Compound & System & Method & Remark & Result \\
\hline
the aqueous cleavage of the Ga-As bond of Ga(OH)2(H2O)-AsH2 (a cluster model of GaAs) by OH⁻ & 1 further explicit water, etchant at 1 mol/L, hydrolysis & r²SCAN-D4/SMD//B3LYP-D4 & this method missed its lab check; in ωB97M-V/SMD it lies below a neighboring minimum, so is no barrier from that side; includes the metal's uptake of water; the metal may hold too few waters; with so few waters the separated reactants lie too high, so the etchant seems too reactive & ΔG‡(TS2, H transfer) measured from the separated reactants at 25 °C -10.9 kJ/mol \\
aqueous cleavage of the Si-N bond of Si(OH)2-NH in the ring Si(OH)2NH(SiH2NH) (a cluster model of silicon nitride) by water & 3 further explicit waters, in pure water, associative path & PBE0-D3(BJ)/SMD//B3LYP-D4 & this method missed its lab check; in ωB97M-V/SMD it lies below a neighboring minimum, so is no barrier from that side & ΔG(TS2, Si–N cleavage + 3 H transfers) vs. separated reactants at 25 °C 28.9 kJ/mol \\
aqueous-phase silicon–nitrogen bond hydrolysis assisted by H$_3$PO$_4$ in silicon nitride modeled as the SiF$_3$-NH$_2$ cluster & 3 further explicit waters, etchant at 1 mol/L, associative path & PBE0-D3(BJ)/SMD//B3LYP-D4 & this method missed its lab check; in ωB97M-V/SMD it lies below a neighboring minimum, so is no barrier from that side & G(TS2, 2 H transfers) − G(separated reactants) at 25 °C 14.6 kJ/mol \\
Si–O bond scission by H$_3$PO$_4$ in water for the SiH(OSiH$_3$)$_2$–OSiH$_3$ cluster model of hydrogen silsesquioxane (HSQ) & 3 further explicit waters, etchant at 1 mol/L, associative path & ωB97M-V/SMD//B3LYP-D4 & this method missed its lab check; in ωB97M-V/SMD it lies below a neighboring minimum, so is no barrier from that side & Gibbs free energy ΔG at 25 °C of the second transition state, in which the Si–O bond breaks and H is transferred, referenced to infinitely separated reactants 67.6 kJ/mol \\
hydrolytic cleavage of the silicon–oxygen bond of the low-k organosilicate model compound Si(OSiH$_3$)(CH$_3$)$_2$-OSiH$_3$ by H$_3$O⁺ in aqueous acid & 3 further explicit waters, etchant at 1 mol/L, associative path & ωB97M-V/SMD//B3LYP-D4 & this method missed its lab check; in ωB97M-V/SMD it lies below a neighboring minimum, so is no barrier from that side; probably too high, as the hydronium must stay beside the bond & ΔG of TS2 vs. separated reactants (Si–O cleavage, 25 °C) 79.7 kJ/mol \\
Si-O bond-breaking step in wet etching of low-k SiCOH (modeled by the Si(CH$_3$)(OH)$_2$-OSi(OH)$_3$ cluster) by aqueous HF$_2$⁻ & 3 further explicit waters, etchant at 1 mol/L, associative path & r²SCAN-D4/SMD//B3LYP-D4 & this method missed its lab check; in ωB97M-V/SMD it lies below a neighboring minimum, so is no barrier from that side & ΔG‡(TS2, H transfer) measured from the separated reactants at 25 °C 33.0 kJ/mol \\
Si-O scission by HF with HOAc (aqueous, SiO$_2$ modeled as the cluster Si(OSiH$_3$)$_2$(OH)-OSiH$_3$) & 3 further explicit waters, etchant at 1 mol/L, its parts already together, associative path & LC-ωPBE-D3(BJ)/SMD//B3LYP-D4 & this method missed its lab check; in ωB97M-V/SMD it lies below a neighboring minimum, so is no barrier from that side & ΔG‡(TS2, H transfer) measured from the separated reactants at 25 °C 43.3 kJ/mol; G(TS3, Si-O breaking) − ΣG(isolated reactants) at 25 °C 44.8 kJ/mol \\
Si–C bond cleavage in the SiC or SiCO cluster model Si(OH)$_3$-CH$_2$SiH$_3$ by HF in aqueous solution & 3 further explicit waters, etchant at 1 mol/L, dissociative path & ωB97M-V/SMD//B3LYP-D4 & this method missed its lab check; in ωB97M-V/SMD it lies below a neighboring minimum, so is no barrier from that side & Gibbs energy of the Si–C cleavage/H-transfer transition state (TS2) at 25 °C measured from the reactants at infinite separation 153.6 kJ/mol \\
aqueous cleavage of the Si-C bond of Si(OH)3-CH2OH (a cluster model of a low-k film, as made or after a plasma) by acid hydrolysis with H3O⁺ & 3 further explicit waters, etchant at 1 mol/L, dissociative path & LC-ωPBE-D3(BJ)/SMD//B3LYP-D4 & this method missed its lab check; no saddle was found, so a constrained structure stands in for it; probably too high, as the hydronium must stay beside the bond & ΔG(TS2, Si–O formation + H transfer) vs. separated reactants at 25 °C 139.0 kJ/mol \\
aqueous-phase Ge–O hydrolysis of Ge(OH)$_3$-OSiH$_3$, a cluster mimicking the oxide on SiGe, with H$_3$O⁺ as the acid & 3 further explicit waters, etchant at 1 mol/L, associative path & DLPNO-CCSD(T)/CBS//B3LYP-D4 plus ωB97M-V/SMD solvation & this method missed its lab check; in ωB97M-V/SMD it lies below a neighboring minimum, so is no barrier from that side; probably too high, as the hydronium must stay beside the bond & ΔG‡(TS2, H transfer) measured from the separated reactants at 25 °C 61.8 kJ/mol \\
the aqueous cleavage of the Ga-As bond of Ga(OH)2(H2O)-AsH2 (a cluster model of GaAs) by water & no further explicit waters, etchant at 1 mol/L, hydrolysis & ωB97M-V/SMD//B3LYP-D4 & this method missed its lab check; no saddle was found, so a constrained structure stands in for it; includes the metal's uptake of water; the metal may hold too few waters & ΔG of TS2 vs. separated reactants (Ga–As cleavage, 25 °C) 75.9 kJ/mol \\
acid hydrolysis reaction of Si(OH)$_3$-OTi(OH)$_3$ with H$_3$O⁺ (aqueous Si–O cleavage, Ti silicate cluster model) & 3 further explicit waters, etchant at 1 mol/L, associative path & LC-ωPBE-D3(BJ)/SMD//B3LYP-D4 & this method missed its lab check; in ωB97M-V/SMD it lies below a neighboring minimum, so is no barrier from that side; includes the metal's uptake of water; the metal may hold too few waters; forms with a further bridge, which can be much lower, were left out & ΔG‡(TS2, H transfer) measured from the separated reactants at 25 °C 61.1 kJ/mol \\